[r2SCAN+rVV10] Mg2CdTeSe2 (space group Imm2): energy of formation = -1.09 eV/atom
[r2SCAN] Ag8Ga7MoTe4S12 (space group P1): largest atomic moment = 0.56 μB, magnetisation = 0.00 T, lead of parallel spins over the best other order = -6 meV per magnetic atom
[the Bethe-Salpeter equation (on r2SCAN's bands)] K₆Si₂H₅S₄F (space group P2₁, No. 4): binding energy of the lowest singlet exciton by the Bethe-Salpeter equation = 1.019 eV, height of the first bright exciton above the lowest singlet = 0.000 meV, separation of the lowest singlet from the first that isn't dark = 0.000 meV, height of the lowest singlet exciton above the lowest triplet = 510.6 meV
[r2SCAN+rVV10] YCa₃F₉ (space group Pm3̄m, No. 221): shear modulus = 50 GPa, Young's modulus = 129 GPa
[r2SCAN+rVV10] VTi₂GaO₈ (space group Pc, No. 7): volume = 9.9 Å³/atom
[r2SCAN+D4] Hf₃Lu₄S₁₂ (space group C2/m, No. 12): bulk modulus = 35 GPa
[r2SCAN] (111)-oriented Mn₄GeP surface (space group Pnma, No. 62): work function = 3.74 eV
[r2SCAN] Na₂Sr₄O₁₀ (space group P1̄, No. 2): energy of formation = -1.85 eV/atom
[r2SCAN+rVV10] GaAlS2 (space group R3m): energy of formation = -0.90 eV/atom
[r2SCAN] Ag₂Pt₅Mg (space group P4/mmm, No. 123): density = 16.06 g/cm³, energy above competing phases = 68 meV/atom, cohesive energy = 4.75 eV/atom, states at Fermi level = 0.83 per eV per atom
[r2SCAN+rVV10] Li3Zn2In3Se4S4 (space group P21/m): net moment = 0.00 μB/atom
[r2SCAN+rVV10] ZnMg₂CuLi₂Rb₃TeS₅ (space group Imm2, No. 44): density = 3.50 g/cm³, cohesive energy = 3.51 eV/atom
[r2SCAN] InAs₃O₉ (space group P6₃/m, No. 176): density = 3.57 g/cm³, cohesive energy = 4.16 eV/atom
[HSE06] YLaI₂Cl₄ (space group R32, No. 155): calculated band gap = 4.69 eV
[r2SCAN] Al₂PdRh (space group Pmma, No. 51): volume = 13.7 Å³/atom
[r2SCAN+rVV10] InLiO₂ (space group Pnma, No. 62): volume = 10.9 Å³/atom
[r2SCAN] Ti3W10C13 (space group P-6), (12-30) surface: surface energy = 3.04 J/m2
[r2SCAN] Sr10V6O25 (space group P-6): density = 4.02 g/cm³, energy above competing phases = 13 meV/atom, cohesive energy = 5.96 eV/atom
[PBEsol] Re3B4 (space group P63/mmc), (0001) surface: surface energy = 3.69 J/m2
[r2SCAN+rVV10] (310)-oriented Zn₃CdTe₄ surface (space group P4̄3m, No. 215) (remark: perhaps lowered by a distortion): surface energy = 0.51 J/m2
[r2SCAN, against HSE06's band edges] HfBa₂O₄ (space group I4/mmm, No. 139), hydrogen at an interstitial site: defect's donor level, below the conduction-band bottom = 1.62 eV, defect's acceptor level, above the valence-band top = 3.24 eV, defect's deepest level, from the nearer band edge = 1.62 eV, formation energy of interstitial H⁺ at the valence-band top, from H2 gas = -1.61 eV
[r2SCAN+rVV10] natisite-type TiLi₂GeO₅: net moment = 0.00 μB/atom
[r2SCAN+U] (001)-oriented Ti₃O₅ surface (space group C2/m, No. 12): adsorption energy of H on an anion = 0.09 eV
[HSE06+D3] TlGaO2(OH)2 (space group Pmn21): net moment = 0.00 μB/atom